Simulation summary

| formula | method | remark | thermodynamic threshold energy at 0 K [eV] |
|---|---|---|---|
| gas-phase dissociative electron attachment e⁻ + HfBr(NMe2) → HfBr + NMe2⁻ | B2GP-PLYP-D3(BJ)//ωB97X-D3(BJ) | not checked against measurements; the spin-orbit correction may lower a closed shell slightly too much; spin-contaminated | 3.81 |